## Ti2V2Mo3 [C2/m]
DFT-r2SCAN results
stiffness coefficient c44: 41.0 GPa
stiffness coefficient c55: 59.3 GPa
stiffness coefficient c66: 63.1 GPa
stiffness coefficient c15: -23.8 GPa
stiffness coefficient c25: -0.1 GPa
stiffness coefficient c35: 24.7 GPa

## WNbB2 [Pmc21, no. 26]
DFT-r2SCAN results
stiffness coefficient c44: 170 GPa
stiffness coefficient c55: 267 GPa
stiffness coefficient c66: 211 GPa

## TlBa3Br [P21/m, no. 11]
r2SCAN+rVV10 results
stiffness coefficient c44: 9.6 GPa
stiffness coefficient c55: 7.2 GPa
stiffness coefficient c66: 20.5 GPa
stiffness coefficient c15: -1.9 GPa
stiffness coefficient c25: -0.3 GPa
stiffness coefficient c35: -3.5 GPa

## Cu3Mg [P63/mmc, no. 194]
DFT-r2SCAN results
stiffness coefficient c11: 156 GPa
stiffness coefficient c12: 90.3 GPa
stiffness coefficient c13: 66.0 GPa
stiffness coefficient c33: 218 GPa
stiffness coefficient c44: 31.3 GPa

## barium hexafluorotitanate [Fm-3m, no. 225]
DFT-r2SCAN results
stiffness coefficient c11: 113 GPa
stiffness coefficient c12: 9.9 GPa
stiffness coefficient c44: 4.2 GPa

## IrRh2Mg [Cmmm, no. 65]
DFT-r2SCAN results
stiffness coefficient c44: 161 GPa
stiffness coefficient c55: 73.3 GPa
stiffness coefficient c66: 147 GPa

## Na2AgSb [Cmcm]
r2SCAN+rVV10 results
stiffness coefficient c11: 55.7 GPa
stiffness coefficient c12: 7.5 GPa
stiffness coefficient c13: 6.6 GPa
stiffness coefficient c22: 56.7 GPa
stiffness coefficient c23: 27.6 GPa
stiffness coefficient c33: 62.6 GPa

## ZnFeGe [Pmmm, no. 47]
DFT-r2SCAN results
stiffness coefficient c44: 30.5 GPa
stiffness coefficient c55: 46.6 GPa
stiffness coefficient c66: 80.9 GPa